Simulation summary

| crystal | symmetry | functional | result |
|---|---|---|---|
| orthorhombic HfV4Mo | Cmmm | PET-OMat-S (machine-learned potential) | lowest optical phonon at the zone centre (negative if imaginary) 110.2 cm⁻¹ |
| In2Ga4PSb5 | P3m1 | PET-MAD-S 1.6 (machine-learned potential) | lowest optical phonon at the zone centre (negative if imaginary) 25.60 cm⁻¹ |
| Co4Pd3Ni | Immm | SevenNet-l3i5 (machine-learned potential) | lowest optical phonon at the zone centre (negative if imaginary) 73.31 cm⁻¹ |
| cubic ordered Mg0.25Zn0.75Se | P-43m | DFT-PBEsol | lowest optical phonon at the zone centre (negative if imaginary) 66.04 cm⁻¹; mean electronic relative permittivity 6.649; long-wavelength refractive index (mean over directions) 2.579; birefringence (extraordinary less ordinary index) 0.000 |
| Sr2SiPtO6 | I4/m | SevenNet-l3i5+D3(BJ) (machine-learned potential) | lowest optical phonon at the zone centre (negative if imaginary) 76.21 cm⁻¹ |
| U2IrC2 | I4/mmm | DFT-PBEsol | lowest optical phonon at the zone centre (negative if imaginary) 98.09 cm⁻¹ |
| Hg4SnS4Te | R3m | MACE-MPA-0 (machine-learned potential) | lowest optical phonon at the zone centre (negative if imaginary) -107.4 cm⁻¹ |
| hexagonal LaSi4C4 | P-6m2 | PET-OMAD-S (machine-learned potential) | lowest optical phonon at the zone centre (negative if imaginary) -207.3 cm⁻¹ |
| Ca3ZnO | Pm-3m | BEEF-vdW | lowest optical phonon at the zone centre (negative if imaginary) 111.6 cm⁻¹ |
| tetragonal V5CuCo4 | P4/mmm | DFT-PBEsol | lowest optical phonon at the zone centre (negative if imaginary) 70.67 cm⁻¹ |
| La2Ir3CuGa4 | P-4m2 | DFT-PBEsol | lowest optical phonon at the zone centre (negative if imaginary) 44.89 cm⁻¹ |
| tetragonal RbAgHgTe2 | I-4m2 | PET-OMAD-S (machine-learned potential) | lowest optical phonon at the zone centre (negative if imaginary) 24.83 cm⁻¹ |
| Rb3NbO8 | I-42m | DFT-PBEsol | lowest optical phonon at the zone centre (negative if imaginary) 32.78 cm⁻¹; mean electronic relative permittivity 2.836; long-wavelength refractive index (mean over directions) 1.684; birefringence (extraordinary less ordinary index) -0.010 |
| monoclinic Cr6In6P2N | C2/m | PET-OMat-S (machine-learned potential) | lowest optical phonon at the zone centre (negative if imaginary) -84.38 cm⁻¹ |
| tetragonal Y12TlSn3 | P4/mmm | SevenNet-0 (machine-learned potential) | lowest optical phonon at the zone centre (negative if imaginary) 18.40 cm⁻¹ |
| monoclinic Pd8Ge2Bi | C2/m | SevenNet-0 (machine-learned potential) | lowest optical phonon at the zone centre (negative if imaginary) 49.71 cm⁻¹ |